Calculated properties

| crystal | space group | case | theory | lattice thermal conductivity (a) [W/(m K)] | lattice thermal conductivity (b) [W/(m K)] | lattice thermal conductivity (c) [W/(m K)] |
|---|---|---|---|---|---|---|
| ordered In0.5Ga0.5S | I4/mcm | at 300 K | r²SCAN | 0.87 | 0.87 | 4.9 |